First-principles data

CoPt8 (No. 139), +0.75% biaxial strain in the (001) plane by r2SCAN+rVV10 -> calculated bandgap energy 0.00 eV
Al4NP2As (No. 25), +1% uniaxial strain along [001] by LDA -> strain energy per atom 0.382 meV/atom, uniaxial stress (+ tensile, − compressive) 0.755 GPa
Mo4CoP (I422), on the lattice of Ta4CoP by PBEsol -> ρλ product along [001] 16.51 10⁻¹⁶ Ω m²
SrMo2Si2C (No. 123) by BEEF-vdW -> density of states within about 0.4 eV of the Fermi energy 0.486 states/eV per atom
Nb4Ti3Mo2 (No. 164), on the lattice of Nb4W3Mo2 by r2SCAN (remark: doubtful) -> room-temperature resistivity 59.9 micro-ohm cm
AgCuIn (I4mm) by PET-MAD-S 1.6 (machine-learned potential) (remark: without LO-TO splitting) -> maximum zone-center phonon frequency (no LO-TO splitting) 163 cm-1
Sc6O (P-31m), at 0.5 GPa by r2SCAN -> density of states within about 0.2 eV of the Fermi energy 1.429 states/eV per atom
LiGaC (No. 216) by PET-OMat-S (machine-learned potential) -> ΔE_f 0.10 eV/atom
Ca3Al4Cd2 (No. 189) by r2SCAN+rVV10 (remark: doubtful) -> density of states within about 0.2 eV of the Fermi energy 0.391 states/eV per atom
HfNi3 (No. 221) by SCAN -> density of states within about 0.2 eV of the Fermi energy 0.270 states/eV per atom, ⟨v_F⟩ 2.123 10⁵ m/s
AuCu4In (F-43m) by HSEsol -> compression modulus 130 GPa
HgGa4Sb4S (No. 160) by PBEsol -> theoretical density 5.936 g/cc, average nearest-neighbor distance ⟨d_NN⟩ 2.570 angstrom, cell parameter a 4.302 angstrom, c 52.29 angstrom, mean distance d_avg of the 4 nearest atoms from the Ga site 2.616 angstrom
TiAl3 (No. 221), at 12 GPa by HSE06 -> mean atomic volume 14.2 Å³/atom
Cu2O (No. 63) by r2SCAN -> cell parameter a 3.692 angstrom, unit-cell parameter b 7.213 angstrom, c 5.889 angstrom, theoretical density 6.061 g/cc, average nearest-neighbor distance ⟨d_NN⟩ 1.856 angstrom, average nearest-neighbor distance around Cu (CN = 2) 1.858 angstrom; vs experiment: Cu2O (Pn-3m): density = 6 g/cm³ (293 to 298 K)
K2Ca2I5Br (No. 38) by PBEsol -> effective mass of electrons 0.63 m0
K2TlAsCl6 (No. 146), +1.6% biaxial strain in the (11-20) plane, other dimensions held by HSE06 (remark: doubtful: the cells may differ in a second way, such as a distortion that only some of them made, so their differences needn't come from the stated change) -> calculated bandgap energy 3.30 eV
ZrIn2Al (No. 139) by HSE06 -> Debye characteristic temperature from elastic data 371.6 K
Br4I3Cl (Imm2) by HSE06+D3(BJ) (remark: doubtful: it relaxed to a cell whose proportions differ from the given one's by over 8%) -> calculated bandgap energy 2.08 eV
In2AlP2Sb (No. 156), on the lattice of In2GaP2Sb by PBEsol+D3(BJ) -> density of states within about 0.2 eV of the Fermi energy 0.060 states/eV per atom
MgLa2SiO6 (No. 87) by DD-r2SCANH+SOC -> calculated E_g (direct) 5.940 eV
Zr3TiN (No. 221) by HSEsol+SOC -> mean atomic volume 17.6 Å³/atom
rhombohedral BN, at 3 GPa by rev-vdW-DF2 -> minimum optical phonon frequency ω_min at the Γ point (imaginary modes negative) 724.3 cm-1
PbAg2SiS3Se (No. 1) by AM05 -> ΔE_f -0.37 eV/atom
BaMgLa2O5 (No. 71) by OFR2 -> effective mass of electrons 0.83 m0